Computed values

1. F-modified H-Si(111) (originally one H on each top Si, 7.8 F/nm² in place of H), recoil ejection of SiF from the surface, SiF with 3 Si-Si bonds to the surface given a translational kick straight out along the normal, its Si starting 1.61 Å under the highest atom, in a 1.15 nm² cell at 0 K: r2SCAN+rVV10 on r2SCAN geometries (remark: the same calculation in r2SCAN missed its lab check on differences between elements' cohesive energies) single-point removal energy of neutral SiF with no geometry optimization 6.26 eV
2. Si0.5Ge0.5(100)-(2×1), with one H on each dimer atom, then modified (H replaced by F: 3.3 per nm²), recoil ejection of F from the surface, outermost F coordinated to 1 Si of the surface, kicked straight out along the normal, lateral cell area 1.22 nm², 0 K: r2SCAN+rVV10 on r2SCAN geometries (remark: not checked against measurements) unrelaxed removal energy of neutral F (all atoms fixed) 5.87 eV
3. bare α-quartz SiO2(0001), closed by siloxane bridges, recoil ejection of O from the surface, kick 50° from the outward normal at a random open azimuth to the O atom, which has 2 O-Si bonds to the surface and is outermost, 1.44 nm² cell at 0 K: PBEsol on r2SCAN geometries (remark: not checked against measurements) unrelaxed removal energy of neutral O (all atoms fixed) 9.23 eV
4. β-Si3N4(0001) with 6.0 Cl and 6.0 NH per nm², recoil ejection of Cl from the surface, kick along the outward normal to the Cl atom, which has 1 Cl-Si bond to the surface and is outermost, 1.50 nm² cell at 0 K: PBEsol on r2SCAN geometries (remark: not checked against measurements) unrelaxed removal energy of neutral Cl (all atoms fixed) 5.10 eV